Al₃B₂As₅ (Imm2, No. 44), (100) surface plane, 3.7 Å thin film; DFT-HSE06; EA: 3.78 eV
ZnReF₆ (R-3, No. 148), (11-20) surface plane, 10.3 Å thin film; DFT-PBEsol; EA: 5.17 eV